DFT results

monoclinic PtLa2Si2 in C2/m, No. 12, (010) slab, 8.6-Å-thick slab; r2SCAN meta-GGA; electronic DOS in a window of about ±0.2 eV centered on the Fermi energy: 0.641 states/eV per atom
Ba2ZnAsBi in P21/m; SevenNet-0 (machine-learned potential); V/N: 37.6 Å³/atom
rhombohedral SnAu5 in R32, No. 155, niobium replacing gold (next to 10 Au and 2 Sn), 1-in-20 replacement; BEEF-vdW (remark: doubtful: it includes the strain energy of another functional's geometry); ΔE_sub: 0.42 eV
α-MgCl2 in R-3m; HSE06+D3; lattice parameter a: 3.631 Å; unit-cell parameter c: 18.03 Å; volumetric mass density: 2.304 g/cm³; average nearest-neighbour interatomic distance: 2.499 Å; average interlayer spacing: 6.011 Å [experiment: a = 3.632, c = 17.795 Å, density 2.325 g/cm³ (chloromagnesite)]
Y2VO5 in C2/c, Cr substituting for V, 1 in 4; HSE06 hybrid DFT; calculated largest energy gap near the Fermi level: 2.750 eV; calculated electronic gap between occupied and empty levels: 2.750 eV; M_tot per cell: 5 Bohr magnetons; highest spin moment of any atom: 1.621 Bohr magnetons
FeCo3 in Pm-3m; r2SCAN meta-GGA; V/N: 11.0 Å³/atom
tetragonal In4RhSc5 in P4/mmm, No. 123; PET-OMat-S (machine-learned potential); single-crystal elastic constant C44: 57.03 GPa; Hill-averaged Poisson ratio: 0.290; isotropic aggregate V_P: 4.457 km/s; aggregate shear-wave velocity V_S: 2.425 km/s; Debye temperature derived from elastic moduli: 289.8 K
tetragonal RuV8 in I4/mmm, No. 139, (110) slab, 6.3-Å-thick slab; MS-PBEl (remark: doubtful: it includes the strain energy of another functional's geometry); specific surface energy: 2.97 J/m^2